DFT results

formula & symmetry & case & theory & remark & result \\
\hline
cubic titanium nitride & Fm-3m & freestanding 2.33 nm (100) film, number of atomic layers: 11, T: 300 K, transport axis: [001] & RPBE on rescaled r²SCAN geometries & not checked against measurements & Sharvin conductance per unit width with EF shifted by -0.2 eV 30.8 G₀/nm; Sharvin conductance per unit width with EF shifted by -0.1 eV 32.1 G₀/nm; Sharvin conductance per unit width with EF shifted by +0.1 eV 33.4 G₀/nm; Sharvin conductance per unit width with EF shifted by +0.2 eV 34.6 G₀/nm \\
dissociation step *CH3NH → *CH3 + *NH on the (110) facet of W & - & - & r²SCAN+rVV10//rev-vdW-DF2 & the same calculation in rev-vdW-DF2 missed its lab check & forward activation barrier from the adsorbed reactant 1.25 eV \\
aqueous-phase Si–N bond rupture by H3PO4 at a corner SiF-NH linkage (silicon nitride modelled as a Si4(NH)6 cage with H on its other corners) & - & 3 extra explicit H2O, [etchant] = 1 M, associative alternative to the lowest pathway found & ωB97M-V/SMD//B3LYP-D4 & this method missed its lab check; ωB97M-V's Si-N barriers are far below those from measured etch rates & Gibbs energy of activation at 25 °C taken as the largest increase from the reactants or any preceding minimum 29.0 kJ/mol \\
cubic indium arsenide & F-43m & carbon substitutional on arsenic, defect charge -1, concentration 1e20 cm⁻³, carrier-phonon scattering not included & HSE06 (partly with r²SCAN force constants) + T-matrix and Boltzmann transport & the same calculation in r2SCAN missed its lab check on dopants that give free carriers & lattice thermal conductivity κL at 300 K in the mass-only approximation for defect scattering 24.3 W/(m K) \\
aqueous conversion of [ZrCl(OH)3(H2O)2] (distorted octahedral, singlet) to [ZrCl(OH)3(H2O)3] (capped octahedral, singlet) & - & stoichiometry completed with H₂O(l) & LC-ωPBE-D3(BJ)/SMD//B3LYP-D4 with no outer waters & not checked against measurements & standard-state Gibbs free energy change (25 °C) 35.6 kJ/mol \\
diamond cubic silicon & Fd-3m & vanadium interstitial, charge +2, spin 3/2, about Td symmetry, nucleus: Si with 4 Si at 2.34 to 2.35 Å, 4.82 Å from the atom with the most spin, mean of 4 alike & hybrid DFT (HSE06) & the isotropic part lacks core polarization & ²⁹Si A-tensor principal component of least magnitude -6.39 MHz; ²⁹Si A-tensor principal component of second-largest magnitude -6.39 MHz; largest-magnitude principal value of the ²⁹Si hyperfine tensor -9.01 MHz \\
reaction 7 AlH3(N(CH3)3)(g) + Ti(CH3)Cl3(g) → Al3Ti(s) + AlH2(CH3)(g) + 3 AlH2Cl(g) + 7 N(CH3)3(g) + 13/2 H2(g) & - & - & r²SCAN+rVV10//rev-vdW-DF2 & this method missed its lab check, putting depositions too far uphill & reaction energy (electronic) 3.07 eV; reaction free energy at 200 °C with each gas at 1 bar -3.41 eV; reaction free energy at 300 °C with each gas at 1 bar -4.64 eV; reaction free energy at 400 °C with each gas at 1 bar -5.87 eV \\
sinoite (disilicon dinitride oxide) & - & beryllium substitutional on silicon & DD-RSH-CAM & - & ZPL energy for electron capture by the -1 charge state 4.94 eV; E_rel (e⁻ capture at q = -1) 1.25 eV; mean phonon energy ħω for electron capture at q = -1 102 meV; HR factor S, lower limit (e⁻ capture, charge state -1) 12.2; classical electron capture barrier for charge state -1 2.73 eV; emission peak energy for radiative electron capture in charge state -1 3.69 eV \\
wurtzite GaN with Li on 2.08% of the cation sites and Ti on 4.17% of the cation sites & - & stress-free, one quasi-random Ga45Ti2LiN48 cell & r²SCAN+rVV10 & - & average Born effective charge of N perpendicular to the c axis -2.65 e; mean Z*zz of N (z ∥ c) -2.79 e \\
a-SiO2 (4.1 OH/nm²) & - & C atom (in C2H8NOSi; bonded to 3 H and N; one of 2 alike) of the adsorbed product of the step O-SiH(NMe2)2* + H2O → O-SiH(NMe2)(OH)* + HNMe2 (earlier: SiH(NMe2)3 binds at O-H and loses NMe2 as HNMe2), at a coverage of 0.69/nm² & r²SCAN ΔSCF on r²SCAN+rVV10 geometries & not checked against measurements; one small patch, and a learned potential made the glass; the surface is metastable, as it has a lower form; the product may have lower forms & C 1s core-level shift (CLS) referenced to C with 3 H and one N as bonded neighbors in the free tris(dimethylamino)silane (3DMAS) molecule 0.22 eV; initial-state term of the carbon 1s core-level shift (CLS), taking carbon bonded to 3 H and N in an isolated SiH[N(CH₃)₂]₃ molecule as zero 0.65 eV; final-state (screening) part of the C 1s shift (relative to C bonded to 3 H and N in gaseous SiH(NMe2)3) -0.43 eV \\
SiMe3(OMe) adsorbed on 4H-SiC(0001), with one OH on each top Si atom & - & adsorbed without dissociation, 1.02/nm² & rev-vdW-DF2//r²SCAN+rVV10 & not checked against measurements; an idealized termination & adsorption energy E_ads (negative = exothermic) -0.47 eV \\
a-InGaZnO (In:Ga:Zn = 2:2:1) & - & Ga atom (bonded to 5 O at 1.84 to 2.31 Å), defect-free, melt-quenched sample 3 & DFT (r2SCAN) & such values missed their lab check; a learned potential made the glass & nuclear quadrupole coupling constant C_Q of ⁷¹Ga -23.6 MHz; electric field gradient asymmetry parameter 0.23 \\
aqueous reaction H3PO4 + Ga(OH)2(OGaF2(H2O))(H2O) → P(O)(OH)2(OGaF2(H2O)) + Ga(OH)3(H2O) & - & pure water as a continuum only, non-dissociated solutes at 1 mol/L & ωB97M-V/C-PCM//B3LYP-D4 & checked against only a few measurements & Gibbs free energy of reaction at 25 °C 12.0 kJ/mol \\
hexagonal aluminum diboride & P6/mmm & structure optimized with r2SCAN & DFT (PBEsol) & - & ballistic conductance per unit area across the (0001) plane 1.03 ×10¹⁵ S/m²; ballistic conductance per unit area across the (10-10) plane 0.769 ×10¹⁵ S/m²; ballistic conductance per unit area across the (11-20) plane 0.732 ×10¹⁵ S/m²; ballistic conductance per unit area across the (10-11) plane 0.843 ×10¹⁵ S/m² \\
an isolated pair of neutral O and Ir atoms & - & lowest electronic state found, relative to the separate atoms & scalar-relativistic Hartree-Fock & not checked against measurements & interatomic potential energy U(r) at r = 0.2 Å 9602.4 eV; interatomic potential energy U(r) at r = 0.25 Å 5915.8 eV; interatomic potential energy U(r) at r = 0.3 Å 3835.2 eV; interatomic potential energy U(r) at r = 0.35 Å 2556.5 eV; interatomic potential energy U(r) at r = 0.4 Å 1766.2 eV; interatomic potential energy U(r) at r = 0.45 Å 1259.1 eV \\
Ga2O3 with an amorphous structure & - & O atom (bonded to 3 Ga; 2.72 Å from the defect) at an O vacancy (charge 0; the missing O was bonded to 3 Ga; nearest metals Ga at 1.1 Å, Ga at 1.7 Å, Ga at 2.6 Å, Ga at 3.1 Å and Ga at 3.5 Å) & DFT (r2SCAN) & such values missed their lab check; a learned potential made the glass & ¹⁷O NMR quadrupolar coupling parameter C_Q 6.62 MHz; electric field gradient asymmetry parameter 0.29 \\